Calculated properties

crystal & symmetry & case & functional & remark & result \\
\hline
monoclinic hafnium(IV) oxide & P2$_1$/c, No. 14 & niobium incorporated on the hafnium sublattice next to fluorine incorporated on the oxygen sublattice (NbHf–FO), charge 0, spin 1, on the O site with 3 Hf at a mean 2.08 Å, about C1 symmetry, nucleus: Hf with 7 O at 2.02 to 2.26 Å, 3.92 Å from the atom with the most spin & PBEsol on HSE06 geometries & hardly checked against measurements for such a metal; the isotropic part lacks core polarization & A$_{iso}$(¹⁷⁷Hf) 3.96 MHz; ¹⁷⁷Hf anisotropic hyperfine parameter b (A∥ = a + 2b) -0.36 MHz \\
hexagonal germanium(IV) oxide & - & yttrium incorporated on the germanium sublattice next to nitrogen incorporated on the oxygen sublattice (YGe–NO), lowest-energy configuration for each charge state & HSE06 & the pair may not be bound; the supercell may bias an open shell's anisotropy; its two charges lie on unlike sites or axes; not checked against measurements & ε(0/-1) − E$_{VBM}$ at ΔV/V = -1.5% (hydrostatic) 3.545 eV; ε(0/-1) − E$_{VBM}$ at ΔV/V = +1.5% (hydrostatic) 3.520 eV; CTL (0/-1) referenced to the valence band edge, +2% in-plane biaxial strain on (001) 3.510 eV; Fermi level above E$_V$ at which the stable charge state changes between 0 and -1, for the lowest-energy defect orientation at -1% strain under uniaxial stress along [100] 3.554 eV; Fermi level above E$_V$ at which the stable charge state changes between 0 and -1, for the lowest-energy defect orientation at +1% strain under uniaxial stress along [100] 3.536 eV \\
monoclinic zirconium(IV) oxide & P2$_1$/c, No. 14 & yttrium incorporated on the zirconium sublattice next to titanium incorporated on the zirconium sublattice (YZr–TiZr), charge -1, atom: Y with 7 O at 2.17 to 2.36 Å, part of the defect & PBEsol ΔSCF on r2SCAN geometries & such values missed their lab check, which had only other elements & Y 3d core-level binding energy shift relative to substitutional Y on the Zr site in charge state -1 0.19 eV \\
zinc-blende SiGe & F-43m & Pd on Si's site, an ordered alloy, charge -1, spin 1/2, about C1 symmetry, nucleus: Ge with 3 Si at 2.38 to 2.41 Å and 1 Pd at 2.42 Å, 2.42 Å from the atom with the most spin & r2SCAN on HSE06 geometries & not the lowest state that a search found; the ground state is unsure; sensitive to the k-mesh & atomic spin population (Voronoi partitioning) 0.192 electrons \\
hydroxylated α-Al$_2$O$_3$(0001) termination with 15.3 μ-OH/nm² & - & C atom (in C4H10AlO3; bonded to 2 H, C and Al; one of 2 alike) of the adsorbed product of the step O-AlEt2* + O3 → O-AlEt(CH2CH2-OOOH)* (earlier: AlEt3 monomer binds at O-H and loses Et as C2H6), areal coverage of 0.73 per square nanometer & HSE06 ΔSCF on r2SCAN+rVV10 geometries & its lab check passed, but had no case like this; the product may have lower forms & C 1s core-level binding energy (CLBE, from the surface's pre-adsorption vacuum level, aligned to one measured peak) 287.37 eV \\
Si(001)–SiO$_2$ interface & - & Si atom (bonded to 3 O at 1.64 to 1.65 Å and 1 Si at 2.36 Å; 1.3 Å from the defect's centre; 1.0 Å into the amorphous SiO2 from the interface) at a regular Si-Si bond with added F (charge -1; 0.3 Å into the amorphous SiO2 from the interface) in a stack & HSE06 & one small model of the interface; the passivant doesn't stay bonded at the defect & ground-state IAO charge of Si 1.44 e \\
SiOₓ (amorphous, x = 1.75, cell formula Si$_{40}$O$_{70}$) & - & reaction Si-Si + NH3 → Si-NH2 + H-Si of one molecule with one Si-Si bond, one 2.3 Å bond taken for a low-energy product, attacked Si (3 O and 1 Si neighbours) and leaving Si (3 O and 1 Si neighbours at 110°, 110° and 111° to the bond) & r2SCAN+rVV10 & barely checked against measurements; the glass is a bond-switching model; other bonds change too; probably about 0.2 eV too low, to judge by coupled cluster on molecules & ΔE‡ (relative to the separated gas molecule and glass) 2.16 eV; activation energy relative to the molecule's lowest-energy state next to the bond 2.27 eV \\
a free-standing (001) film of 6 cation layers cut from monoclinic (P21/c) HfO2 & - & 2×1 cell, bare, doped with 2 Y for Hf and 1 O vacancy per 53 Å² cell, dopants in the middle layers & r2SCAN+rVV10 & not checked against measurements; the doped film is only metastable & dopant-induced mean bond-vector change of cation layer 1 (counted from each surface and averaged over both faces) 0.05 Å; dopant-induced mean bond-vector change of cation layer 2 (counted from each surface and averaged over both faces) 0.10 Å; dopant-induced mean bond-vector change of cation layer 3 (counted from each surface and averaged over both faces) 0.28 Å \\
a-InGaZnO (In:Ga:Zn = 2:1:3) & - & O atom (bonded to 1 In and 2 Ga; 3.90 Å from the defect) at an O vacancy (charge +2; the missing O was bonded to 1 In, 1 Ga and 2 Zn; nearest metals Zn at 2.2 Å, Ga at 2.3 Å, Zn at 2.4 Å, In at 2.6 Å and Zn at 3.4 Å) & r²SCAN & such values missed their lab check; a learned potential made the glass & electric quadrupole coupling constant C_Q of the O-17 nucleus 4.04 MHz; quadrupolar asymmetry parameter η$_Q$ 0.14 \\
the gas-phase ligand exchange W(CH3)2F4 + Al(CH3)3 → W(CH3)3F3 + Al(CH3)2F & - & - & CCSD(T)//ωB97X-D3(BJ) & not checked against measurements & ΔH$_r$(T = 298 K) -59.4 kJ mol⁻¹ \\
4H-carborundum & - & interstitial carbon next to chlorine incorporated on the carbon sublattice ($\mathrm{C_{i}}$–$\mathrm{Cl_{C}}$), at the h site of C, total magnetic moment 0 μ_B for q = +1 and 1 μ_B for q = 0, metastable configuration for q = +1 & HSE06 + one-dimensional multiphonon theory & it has rearranged away from the named sites; from an extrapolated curve; such values missed their lab check badly, and real capture can be far faster & direct multiphonon electron capture cross-section at room temperature, charge state +1 6e-14 cm²; direct multiphonon electron capture cross-section at 150 K, charge state +1 1e-13 cm²; direct multiphonon electron capture cross-section at 450 K, charge state +1 4.7e-14 cm²; electron trapping coefficient at room temperature via direct multiphonon emission, trap charge state +1 prior to capture 1.2e-06 cm³/s; apparent activation energy for thermally activated electron capture, from σ$_n$(T) near 300 K, capture at charge +1 -0.02 eV \\
cubic aluminium arsenide & - & chromium incorporated on the aluminum sublattice (CrAl), net spin moment: 3 μB for charge 0, 4 μB for charge -1 & r²SCAN & - & total mass-weighted distortion ΔQ (0/-1) 2.28 amu^½ Å; maximum displacement of any atom between the q = 0 and q = -1 geometries 0.12 Å \\
uncovered β-Mo$_2$N (001) surface & - & ordered monolayer of the thiol C18H38S (R-SH → RS* + ½ H2, R = octadecyl), packing density 3.69 molecules/nm², 2 per supercell & rev-vdW-DF2 & not checked against measurements; r2SCAN+rVV10's magnetism here may be an artefact; the uncoated surface has a lower, rebuilt form & energy of reaction per attached molecule starting from the unfunctionalised substrate and the gas (negative if downhill) -3.60 eV; grafting energy per unit area from the vapour onto the ungrafted surface (negative = favourable) -13.3 eV/nm² \\
low quartz (silicon(IV) oxide) & - & phosphorus incorporated on the silicon sublattice next to hafnium incorporated on the silicon sublattice (PSi–HfSi), charge 0, spin 1/2, about C1 symmetry, nucleus: Si with 4 O at 1.60 to 1.63 Å, 3.14 Å from the atom with the most spin & DD-PBE0 on HSE06 geometries & this charge is never the stable one & atomic spin population (Voronoi partitioning) 0.008 electrons \\
Al-adatom-stabilized clean AlN(000-1)-(2×2) surface & - & reaction InCH3(g) → InCH3* (adsorption of a growth species), surface supercell of 1.00 nm² & rev-vdW-DF2//r2SCAN+rVV10 & not checked against measurements; the molecule splits as it adsorbs & E$_{ad}$ (< 0 for a bound adsorbate) -3.57 eV \\
a-InGaZnO$_4$ at a low density of 5.53 g/cm³ & - & Zn atom (neighbours O at 1.94, 1.97, 1.99 and 2.10 Å; nearest metal Zn at 2.93 Å; 3.66 Å from the defect) at interstitial H (charge +1; as a hydroxyl; nearest metals Ga at 2.3 Å, Zn at 2.3 Å, Zn at 2.7 Å, Ga at 2.8 Å and In at 3.0 Å) & r²SCAN & not checked against measurements; a learned potential made the glass; without the cell's charged background, about 0.2 eV higher per unit of positive charge; with the core hole its sign may differ & Zn 1s XPS binding energy shift (initial-state approximation) referenced to the mean of all Zn sites in the defect-free film 0.47 eV; initial-state ΔBE(Zn 1s) vs. the same atom without the defect 0.79 eV \\